Simulation summary

When C1 La4 N1 in P2/m is calculated with r²SCAN+rVV10, the magnetic moment per atom is 0.1 μ_B/atom. We ran DFT (r2SCAN) on Ce2AgS4 in Fdd2 and found that its magnetic moment per atom is 0.1 μ_B/atom. We ran DFT (r2SCAN) on VFe3Si2 in P-3m1 and found that its magnetic moment per atom is 0.0 μ_B/atom. We ran DFT (r2SCAN) on Y₃Fe₆CoNi₂ intermetallic in R3̄m and found that its magnetic moment per atom is 1.3 μ_B/atom. We ran DFT (r2SCAN) on ScFeZn in Imma and found that its magnetic moment per atom is 0.0 μ_B/atom. We ran DFT (r2SCAN) on VCrP in P-62m and found that its magnetic moment per atom is 0.0 μ_B/atom. When CaLa₂CoO₆ (calcium lanthanum cobalt oxide) in P2₁/c is calculated with r²SCAN+U, the magnetic moment per atom is 0.1 μ_B/atom. When ordered Ba₀.₂Sr₀.₈FeO₃ in Cmmm is calculated with r²SCAN+U, the magnetic moment per atom is 0.8 μ_B/atom.